Computed values

1. MoAg3 (Pmmm): SG4 (remark: doubtful) ⟨vF⟩ 3.505 10⁵ m/s
2. ZrGa2In (P4/mmm): MS-B86bl (remark: doubtful) ⟨vF⟩ 6.569 10⁵ m/s
3. AlGa2Ge (P4/mmm): rVV10 (remark: doubtful) ⟨vF⟩ 11.30 10⁵ m/s
4. CV2 (P-3m1), -2.4% axial strain in the [11-20] direction: LDA (remark: doubtful) ⟨vF⟩ 2.254 10⁵ m/s
5. VPt3 (Pm-3m), +1.5% uniaxial strain along [001]: WC (remark: doubtful) ⟨vF⟩ 2.416 10⁵ m/s
6. Y2CuNi (P4/mmm): GGA-PBEsol (remark: doubtful) ⟨vF⟩ 5.083 10⁵ m/s
7. NiSn2 (Fm-3m): LDA (remark: doubtful) ⟨vF⟩ 8.927 10⁵ m/s
8. Sc2AuIn (P4/mmm): BLYP (remark: doubtful) ⟨vF⟩ 3.129 10⁵ m/s